DFT results

* HCOOH* → HCOO* + H* on Rh(111) precovered with 9.9 F/nm², simulation cell of 1.01 nm² in the surface plane: optB88-vdW//rev-vdW-DF2 (remark: the same calculation in rev-vdW-DF2 missed its lab check on clean surfaces' barriers; the barrier may be too high, as the path starts above the reactants' lowest state; any barrier to entering the layer is left out) transition-state level on the energy profile, with the gas-phase reactant as zero 0.08 eV
* transfer of one hydrogen atom from (CH3)3CNH2* to the surface, leaving (CH3)3CNH*, on Mo(110) initially covered with 2.3 EtCp groups/nm², simulation cell of 1.75 nm² in the surface plane: RPBE//rev-vdW-DF2 (remark: any barrier to entering the layer is left out) transition-state level on the energy profile, with the gas-phase reactant as zero 1.69 eV
* reaction Al(hfac)I2* → AlI2* + hfac* on Al/Cu-terminated θ-CuAl2(101), hfac: hexafluoroacetylacetonate: RPBE//rev-vdW-DF2 (remark: DFT didn't follow the whole path) transition-state level on the energy profile, with the gas-phase reactant as zero 0.70 eV
* reaction Ir(EtCp)(chd)* → Ir(chd)* + (EtCp)* on Ir(111) precovered with 7.4 O per nm², 1.61 nm² cell, chd: 1,3-cyclohexadiene: r2SCAN+rVV10//rev-vdW-DF2 (remark: the same calculation in rev-vdW-DF2 missed its lab check on clean surfaces' barriers; any barrier to entering the layer is left out; only an estimate, as no saddle converged) transition-state level on the energy profile, with the gas-phase reactant as zero -0.88 eV